Simulation summary

Compound & Space group & System & Functional & Theoretical lowest direct bandgap [eV] \\
\hline
ordered Ta$_{1.5}$Nb$_{0.5}$O$_5$ & Pmm2 & +1.5% biaxial strain in the (001) plane, other dimensions held & PBEsol & 2.261 \\
Ge2 O8 Si1 Sn1 & Cmm2 & +2% biaxial strain in the (001) plane & PBE & 1.242 \\
C1 O4 Sn1 & Cc & +2% biaxial strain in the (001) plane & HSE06@PBE & 4.188 \\
Cd1 Mg2 Te4 Zn1 & P-42m & +1% uniaxial strain along [100] & HSE06@PBE & 2.322 \\
ordered W$_{0.5}$Mo$_{0.5}$Se$_2$ & - & nanosheet, +0.5% biaxial strain in its plane & GLLB-SC & 2.106 \\
As2 O7 Zn2 & C2/m & - & PW91 & 2.092 \\
Al3P2As & I-4m2 & - & PBE0 & 3.297 \\
Hf1 O9 Pb3 Sn2 & Cmmm & - & PBEsol & 2.593 \\
ordered Sn$_{0.25}$Si$_{0.75}$C & P-43m & -1% biaxial strain in the (111) plane & GW (G₀W₀@PBE) & 2.440 \\
2H-AuAlO$_2$ & P6$_3$/mmc & +1% biaxial strain in the (0001) plane & HSE06@PBE & 2.512 \\
Hf2ZrO6 & Immm & - & HSE06@PBE & 5.446 \\
Ba1 H1 I1 & P4/nmm & +1.12% shear strain between [100] and [001] & HSE06 & 3.824 \\
Pb2MgSSe2 & Immm & +2% biaxial strain in the (010) plane & LDA & 0.920 \\
InAl3O6 & R3 & - & revTPSS & 3.668 \\
Bi1 Ga1 Ge2 S5 & P3m1 & - & LDA & 0.425 \\
Al1 Ga2 O6 Sc1 & R3 & +3% biaxial strain in the (0001) plane & HSEsol & 4.673 \\